Calculated properties

With PBEsol, we obtain for a single Ru adatom on one layer of pseudomorphic Ni on Cu(100) (remark: the same calculation in r2SCAN+rVV10 missed its lab check on metal adatoms; the added element's arrangement is assumed; one such structure, met by chance) an adsorption energy from the free atom, once it has entered or rearranged the surface of -6.509 eV. With PBEsol, we obtain for a single Rh adatom at a B-type step on Rh(111) with Cu in every other edge site (remark: the same calculation in r2SCAN+rVV10 missed its lab check on metal adatoms; the added element's arrangement is assumed; one such structure, met by chance) an adsorption energy from the free atom, once it has entered or rearranged the surface of -6.498 eV. With r²SCAN+rVV10, we obtain for Ir/Ir(111), single adatom at an A-type step with alternating Ir and Sn edge atoms (remark: this method missed its lab check on metal adatoms; the added element's arrangement is assumed; one such structure, met by chance) an adsorption energy from the free atom, once it has entered or rearranged the surface of -8.023 eV. Calculations on a single Ru adatom at an A step (with a square microfacet), with Mg in every third site of its edge, of Ru(0001) with PBEsol (remark: the same calculation in r2SCAN+rVV10 missed its lab check on metal adatoms; the added element's arrangement is assumed; one such structure, met by chance) yield an adsorption energy from the free atom, once it has entered or rearranged the surface of -7.851 eV.